Computed values

Q: What does MS0 give for V_Sr^× in a sheet of Cl2O4Sr (28-atom supercell)?
A: The calculated widest band gap in the vicinity of the Fermi level is 3.524 eV and the calculated energy of the lowest unoccupied state relative to the highest occupied state is 0.000 eV.